Computed values

compound  space group  system  functional  remark  result
MgSc3S  Pm-3m, No. 221  Mg-site Fe, site fraction 1/8  BLYP  doubtful  density of electronic states g(E) within roughly 0.4 eV on either side of the Fermi level 0.916 states/eV per atom
Pd4Zn2GaSn  P4/mmm, No. 123  Zn-site Al (14-fold site), site fraction 1/8  GGA-PBEsol  -  density of electronic states g(E) within roughly 0.4 eV on either side of the Fermi level 0.382 states/eV per atom
RhPdIn2  P4/mmm, No. 123  -  HSE  -  density of electronic states g(E) within roughly 0.4 eV on either side of the Fermi level 0.336 states/eV per atom
MnPd3  P63/mmc, No. 194  neutral Pd vacancy, calculated in a cell of 24 atoms  r²SCAN  -  density of electronic states g(E) within roughly 0.4 eV on either side of the Fermi level 0.703 states/eV per atom; degree of spin polarisation around EF -18.50 %; total spin magnetic moment of the cell 29.64 μ_B; maximum local spin moment 4.314 μ_B
TaNb2Se3  R32, No. 155  -  rVV10  -  density of electronic states g(E) within roughly 0.4 eV on either side of the Fermi level 0.796 states/eV per atom
Mn2CoBi3S6  C2/m, No. 12  -  HSE  -  density of electronic states g(E) within roughly 0.4 eV on either side of the Fermi level 0.284 states/eV per atom; degree of spin polarisation around EF 54.05 %; maximum local spin moment 4.118 μ_B
WPt  Pmma  -  GGA-PBEsol  -  density of electronic states g(E) within roughly 0.4 eV on either side of the Fermi level 0.613 states/eV per atom
TiPt4Pd3Si8  Pm, No. 6  Pt-site Ga (site 3 of 4), site fraction 1/8  r²SCAN  -  density of electronic states g(E) within roughly 0.4 eV on either side of the Fermi level 0.343 states/eV per atom
La4As2SbBi  P2/m, No. 10  La-site Lu (next to 3 As, 2 Bi and 1 Sb), site fraction 1/16  r2SCAN+D3(BJ)  -  density of electronic states g(E) within roughly 0.4 eV on either side of the Fermi level 0.133 states/eV per atom
In  I4/mmm  -  rMS-RPBEl  -  density of electronic states g(E) within roughly 0.4 eV on either side of the Fermi level 0.406 states/eV per atom
Ti5NbC3N3  P3m1, No. 156  neutral N vacancy (site 2 of 3), calculated in a cell of 48 atoms  HISS  -  density of electronic states g(E) within roughly 0.4 eV on either side of the Fermi level 0.246 states/eV per atom
Ti4Nb3C3N4  I4mm, No. 107  N-site P (next to 1 Nb and 5 Ti), x_P = 12.5%  optPBE-vdW  -  density of electronic states g(E) within roughly 0.4 eV on either side of the Fermi level 0.425 states/eV per atom
SrPt2Cd4  P42/mnm, No. 136  -  r²SCAN  -  density of electronic states g(E) within roughly 0.4 eV on either side of the Fermi level 0.350 states/eV per atom
La2ScPd4Sb3  P-4m2  -  HSE  -  density of electronic states g(E) within roughly 0.4 eV on either side of the Fermi level 0.378 states/eV per atom; Hill-averaged shear modulus GH 22.42 GPa; VRH Young's modulus 62.26 GPa; elastic constant C11 136.2 GPa; elastic constant C12 61.44 GPa; elastic constant C13 77.80 GPa
ZrAuZn4  P6/mmm, No. 191  neutral Zn vacancy, calculated in a cell of 36 atoms  r2SCAN+SOC  -  density of electronic states g(E) within roughly 0.4 eV on either side of the Fermi level 0.385 states/eV per atom
Y6C2PS3  C2/m, No. 12  C-site Si, site fraction 1/6  TASK  -  density of electronic states g(E) within roughly 0.4 eV on either side of the Fermi level 0.153 states/eV per atom
La2RuIr3  P63/mmc  -  BLYP  -  density of electronic states g(E) within roughly 0.4 eV on either side of the Fermi level 0.790 states/eV per atom
Cu5Ge  C2/m, No. 12  -  GGA-PBEsol  -  density of electronic states g(E) within roughly 0.4 eV on either side of the Fermi level 0.307 states/eV per atom
NiAu4Cu2  I4/mmm, No. 139  Au-site Cd, x_Cd = 25%  HSE  -  density of electronic states g(E) within roughly 0.4 eV on either side of the Fermi level 0.291 states/eV per atom
ScMo2AlIn3  Fmm2, No. 42  -  GGA-PBEsol  -  density of electronic states g(E) within roughly 0.4 eV on either side of the Fermi level 0.566 states/eV per atom; Hill-averaged shear modulus GH 63.29 GPa; VRH Young's modulus 162.9 GPa; max. Γ phonon freq. (computed cell) 308.4 cm^-1; energy relative to the composition-weighted average of ScMo2Al4 and ScMo2In4 in their I4/mmm forms 15.99 meV atom⁻¹; VRH Poisson's ratio 0.287
LaNi2Al3  P6/mmm, No. 191  neutral Al vacancy, calculated in a cell of 36 atoms  LDA  -  density of electronic states g(E) within roughly 0.4 eV on either side of the Fermi level 0.652 states/eV per atom
Sc3As2Te  P63/mmc, No. 194  -  HSE  -  density of electronic states g(E) within roughly 0.4 eV on either side of the Fermi level 0.244 states/eV per atom
Sc4RuZnGa2  R-3m, No. 166  Ru-site Au, site fraction 1/4  MS1  -  density of electronic states g(E) within roughly 0.4 eV on either side of the Fermi level 0.462 states/eV per atom
Nb3CrAl2C2  P3m1  Zn substituting for Al (15-fold site), 1 in 8  r²SCAN  -  density of electronic states g(E) within roughly 0.4 eV on either side of the Fermi level 0.435 states/eV per atom
ScCo4Al8  I4/mmm, No. 139  neutral Co vacancy, calculated in a cell of 26 atoms  r²SCAN  -  density of electronic states g(E) within roughly 0.4 eV on either side of the Fermi level 0.556 states/eV per atom
HfPt3Se5Te3  P3m1  neutral Se vacancy (site 2 of 5), 36-atom cell  r2SCAN+D3(BJ)  -  density of electronic states g(E) within roughly 0.4 eV on either side of the Fermi level 0.312 states/eV per atom
Li2ScMnSe4  P2/m  S substituting for Se (next to 3 Li, 2 Mn and 1 Sc), 1 in 16  HSE  -  density of electronic states g(E) within roughly 0.4 eV on either side of the Fermi level 0.161 states/eV per atom; degree of spin polarisation around EF 96.27 %; total spin magnetic moment of the cell 16 μ_B; maximum local spin moment 4.216 μ_B
CaSi3  I4/mmm, No. 139  Si-site As (site 2 of 2), site fraction 1/48  GGA-PBEsol  -  density of electronic states g(E) within roughly 0.4 eV on either side of the Fermi level 0.346 states/eV per atom
La4Ni3Sb8  P-4m2  -  r²SCAN  -  density of electronic states g(E) within roughly 0.4 eV on either side of the Fermi level 0.586 states/eV per atom
CoIrSi4  P4/mmm, No. 123  neutral native Co interstitial, calculated in a cell of 24 atoms  GGA-PBEsol  -  density of electronic states g(E) within roughly 0.4 eV on either side of the Fermi level 0.316 states/eV per atom
TaNbMoP3  P3m1, No. 156  -  HSE  -  density of electronic states g(E) within roughly 0.4 eV on either side of the Fermi level 0.290 states/eV per atom
BaAl2Sn2  P4/nmm, No. 129  neutral Al-on-Sn antisite defect (4-fold site), calculated in a cell of 30 atoms  GGA-PBEsol  -  density of electronic states g(E) within roughly 0.4 eV on either side of the Fermi level 0.376 states/eV per atom